DFT results

## Ag2Sb3Te3Se2 (I4/mmm)
r2SCAN+rVV10 results
interband imaginary permittivity ε″ at 3 eV: 16
interband imaginary permittivity ε″ at 5 eV: 3.0

## C12H6N18ORb2 (C2/c)
r2SCAN+rVV10 results
Bader partial charge averaged over Rb sites: 0.90 e
Bader partial charge averaged over C sites: 1.74 e
Bader partial charge averaged over O sites: -1.25 e
Bader partial charge averaged over N sites: -1.38 e
Bader partial charge averaged over H sites: 0.57 e

## AgGa5Se8 (C2)
r²SCAN results
normalized first moment of the occupied Se 4p projected density of states about the VBM: -2.90 eV

## MgAl2Ge2 (P-3m1)
r²SCAN results
occupation n_3p per Al atom: 1.9
E_F-referenced center of mass of the occupied Al 3p partial DOS: -5.29 eV
occupation n_4s per Ge atom: 1.4
E_F-referenced center of mass of the occupied Ge 4s partial DOS: -9.00 eV
occupation n_4p per Ge atom: 3.6
E_F-referenced center of mass of the occupied Ge 4p partial DOS: -3.29 eV

## Y6P2Se3S (C2/m)
r²SCAN results
Bader partial charge averaged over Y sites: 1.76 e
Bader partial charge averaged over P sites: -2.13 e
Bader partial charge averaged over Se sites: -1.53 e
Bader partial charge averaged over S sites: -1.71 e

## Fe2CsSe3 (Cmcm)
r2SCAN+rVV10 results
bulk modulus K: 20 GPa

## ZnPuPN (R-3m)
r²SCAN results
occupation n_3p per P atom: 4.3
E_F-referenced center of mass of the occupied P 3p partial DOS: -2.94 eV
occupation n_2p per N atom: 3.7
E_F-referenced center of mass of the occupied N 2p partial DOS: -3.01 eV

## CdTeBr6 (C2/m)
r²SCAN results
r2SCAN band gap before spin-orbit correction: 2.25 eV

## Zn3Au3Cu2 (P-62m)
r²SCAN results
unscreened plasma frequency: 6.83 eV
root-mean-square Fermi velocity: 10.2 ×10⁵ m/s
figure of merit ρ_0λ: 11.3 ×10⁻¹⁶ Ω m²
minimum plasma energy ħω_p: 6.37 eV
plasma frequency along the direction where it is highest: 7.68 eV
product of bulk resistivity and mean free path (ρ_0λ) along the optimal axis: 8.54 ×10⁻¹⁶ Ω m²

## CrCaP2O7 (P-1)
r2SCAN+U results
Bader partial charge averaged over Ca sites: 1.68 e
Bader partial charge averaged over Cr sites: 1.53 e
Bader partial charge averaged over P sites: 3.89 e
Bader partial charge averaged over O sites: -1.57 e

## Rb2TlAcF8 (P2/m)
r2SCAN shifted to the HSE06 gap results
principal index of refraction at λ = 589 nm with vibration direction 33° from c: 1.52
n_b(589 nm): 1.55
principal refractive index at 589 nm (37° from a): 1.57

## AuNi2Zr (I-4m2)
r²SCAN results
Bader partial charge averaged over Zr sites: 1.68 e
Bader partial charge averaged over Ni sites: -0.32 e
Bader partial charge averaged over Au sites: -1.03 e

## FeSeS (Pmn21)
r²SCAN results
elastic constant C44: 129 GPa
elastic constant C55: 89.6 GPa
elastic constant C66: 127 GPa

## ZnCuMg4 (I422)
r²SCAN results
C_abs/V of a small sphere in water (400–700 nm): 9.2 μm²/μm³
C_abs/V of a small sphere in water (700–1350 nm): 1.4 μm²/μm³

## CuNi12Mn3 (P4/mmm)
r²SCAN results
net magnetic moment μ: 1.16 μ_B/atom

## Al2PtPdZr2 (P-6m2)
r²SCAN results
Bader partial charge averaged over Zr sites: 1.34 e
Bader partial charge averaged over Pd sites: -2.10 e
Bader partial charge averaged over Pt sites: -2.91 e
Bader partial charge averaged over Al sites: 1.16 e

## Zn6IrCa2 (P-3m1)
r²SCAN results
occupation n_5d per Ir atom: 8.7
E_F-referenced center of mass of the occupied Ir 5d partial DOS: -2.37 eV
occupation n_3d per Zn atom: 10
E_F-referenced center of mass of the occupied Zn 3d partial DOS: -7.52 eV

## cesium silver indium chloride double perovskite (Fm-3m)
r2SCAN+rVV10 results
bulk modulus K: 34 GPa

## ZnS (P63mc)
r²SCAN results
bulk modulus K: 78 GPa
expt.: ZnS (zincblende, F-43m): bulk modulus = 77 GPa

## Mo6V5Zr (Immm)
r²SCAN results
colour parameter L*: 82
CIELAB a* (+ red, − green): -1
b* coordinate in CIELAB colour space: 3
CIELAB chroma: 4

## Y3NiAlS7 (P63)
HSE results
calculated E_gap: 2.92 eV

## RuCo2Sc3 (P4/mmm)
r²SCAN results
average QTAIM atomic volume of Sc: 10.5 Å3
average QTAIM atomic volume of Co: 20.1 Å3
average QTAIM atomic volume of Ru: 23.0 Å3

## InNaTeS (Cc)
HSE results
calculated minimum direct band gap: 2.44 eV
calculated band gap including spin-orbit coupling: 2.34 eV
calculated E_g^dir (with SOC): 2.34 eV

## Rb4O4Cl (P2/m)
r2SCAN+rVV10 shifted to the HSE06 gap results
n_∞: 1.53
ion-clamped dielectric constant: 2.35
n(589 nm): 1.56
long-wavelength birefringence: 0.092
birefringence Δn at 589 nm: 0.130
optical absorption edge at 1 μm⁻¹ (direct transitions only): 2.77 eV